DFT results

At the PET-OMAD-S (machine-learned potential) level, CaRh3GaGe (space group P-6m2) shows a softest optical mode frequency at q = 0 (negative if unstable) of 62.49 cm-1. At the DFT (PBEsol) level, Li7TaO6 (space group R3) (-1.2% biaxial strain in the (0001) plane) shows a softest optical mode frequency at q = 0 (negative if unstable) of 189.5 cm-1, a direction-averaged optical dielectric constant of 3.488, an orientationally averaged refractive index in the long-wavelength limit of 1.868 and a refractive index difference n_e − n_o of 0.057. At the r2SCAN meta-GGA level, AgAl2AsTe2 (space group I-4m2) shows a softest optical mode frequency at q = 0 (negative if unstable) of 37.64 cm-1, a direction-averaged lattice contribution to the thermal conductivity at room temperature of 3.008 W/m·K, a lattice thermal conductivity perpendicular to the c axis at room temperature of 3.808 W/m·K and a lattice thermal conductivity (κ_xx + κ_yy + κ_zz)/3 at room temperature with one isotope per element of 3.030 W/m·K. At the PET-OMat-S+D3(BJ) (machine-learned potential) level, Sb6S3Se2Te4 (space group Cm) (at 1.5 GPa) shows a softest optical mode frequency at q = 0 (negative if unstable) of 43.59 cm-1. According to r2SCAN+D3(BJ), NbSe2Br2 (space group P-1) has a softest optical mode frequency at q = 0 (negative if unstable) of 60.94 cm-1. According to SevenNet-l3i5 (machine-learned potential), Ta2W2Mo (space group I4mm) has a softest optical mode frequency at q = 0 (negative if unstable) of 83.12 cm-1. According to BEEF-vdW, ZrTiS4Br4 (space group C2) has a softest optical mode frequency at q = 0 (negative if unstable) of 60.59 cm-1. At the PET-OMat-S (machine-learned potential) level, YCr2Ga2C (space group P4/mmm) shows a softest optical mode frequency at q = 0 (negative if unstable) of 125.3 cm-1. At the PET-MAD-S 1.6 (machine-learned potential) level, FrRb2TaO4 (space group I-42m) shows a softest optical mode frequency at q = 0 (negative if unstable) of -41.09 cm-1. According to r2SCAN meta-GGA, KBiSe2 (space group R3m) (at 3 GPa) has a softest optical mode frequency at q = 0 (negative if unstable) of 70.24 cm-1, a direction-averaged optical dielectric constant of 8.205 and an orientationally averaged refractive index in the long-wavelength limit of 2.864. At the DFT (PBEsol) level, Mg3Sc3Rh2 (space group P-62m) shows a softest optical mode frequency at q = 0 (negative if unstable) of 86.44 cm-1, a phonon-limited in-plane resistivity ρ_ab at room temperature of 37.63 μΩ-cm, a phonon-limited resistivity along the c axis at room temperature of 38.32 μΩ-cm, an electron-phonon coupling constant λ of 0.501 and an electronic mean free path at room temperature of 5.635 nm. According to DFT (PBEsol), Mg2Sn2P3As (space group C2) (+0.75% biaxial strain in the (001) plane) has a softest optical mode frequency at q = 0 (negative if unstable) of 73.63 cm-1. At the HSE12 level, TiRhPdAg (space group Pmmm) shows a softest optical mode frequency at q = 0 (negative if unstable) of 13.01 cm-1. According to DFT (PBEsol), In2AlN3 (space group P-3m1) (+1.6% biaxial strain in the (0001) plane) has a softest optical mode frequency at q = 0 (negative if unstable) of 110.2 cm-1, a direction-averaged lattice contribution to the thermal conductivity at room temperature of 5.193 W/m·K, a lattice thermal conductivity perpendicular to the c axis at room temperature of 4.822 W/m·K, a κ_L,c(300 K) of 5.935 W/m·K and a lattice thermal conductivity (κ_xx + κ_yy + κ_zz)/3 at room temperature with one isotope per element of 5.195 W/m·K. At the PET-OMat-S (machine-learned potential) level, Ti2GaP (space group Cmcm) shows a softest optical mode frequency at q = 0 (negative if unstable) of 85.51 cm-1. At the r2SCAN meta-GGA level, 15R-zinc sulfide (space group R3m) shows a softest optical mode frequency at q = 0 (negative if unstable) of 49.55 cm-1, a direction-averaged lattice contribution to the thermal conductivity at room temperature of 32.51 W/m·K, a lattice thermal conductivity perpendicular to the c axis at room temperature of 33.11 W/m·K and a lattice thermal conductivity (κ_xx + κ_yy + κ_zz)/3 at room temperature with one isotope per element of 35.95 W/m·K. When ZnS (wurtzite, P63mc) is measured, the thermal conductivity is 27 W/(m K) (in the basal plane). When ZnS (zincblende, F-43m) is measured, the thermal conductivity is 26.4 W/(m K) (273 K, natural mineral).